DFT results

crystal; case; theory; remark; result
removal of one iodine atom from an isolated GaBrI molecule to leave GaBr; -; B2GP-PLYP-D3(BJ)//ωB97X-D3(BJ); not checked against measurements; BDE at 0 K 1.00 eV
vapor-phase oxidative addition (OA) step Co(CO)2(NO) + CH3CH2I → Co(C2H5)I(CO)2(NO); -; r2SCAN-D4//ωB97X-D3(BJ); "the same calculation in ωB97M-V missed its lab check on transition metals' reaction enthalpies; spin-contaminated; the path may end in a higher isomer of the product"; heat of reaction ΔH at 298 K -80.0 kJ mol⁻¹
Mo monomer on Mo(110); unreacted on the surface; r2SCAN+rVV10; this method missed its lab check; −E_ads, relative to the free atom (positive for stable adsorption) 4.85 eV
Si(100)-(2×1) with every dimer capped by one NH2 and one H, the NH2 groups aligned on one side of the row; "C atom (in C5H8O2; bonded to O and 2 C, and to Si of the surface) of reacted acetylacetone (enol) (inserted into a surface Si-Si bond), 0.85 nm⁻² coverage"; HSE06 ΔSCF on r2SCAN+rVV10 geometries; "not checked against measurements; other products may be lower"; C 1s core-level shift relative to C bonded to O and 2 C in gas-phase Hacac (heavy-atom neighbors at 1.25, 1.43 and 1.50 Å) -2.72 eV